Computed values

Task: estimate the optB88-vdW//rev-vdW-DF2 result for atomic F coadsorbed with 3.9 preadsorbed CN per nm² on Ru(0001) (cell cross-section 1.02 nm^2) (remark: the same calculation in rev-vdW-DF2 missed its lab check on clean surfaces).
Answer: adsorption energy ΔE_ads (exothermic negative) -4.01 eV and coverage-induced change in adsorption energy from the clean surface (positive if weaker) 0.25 eV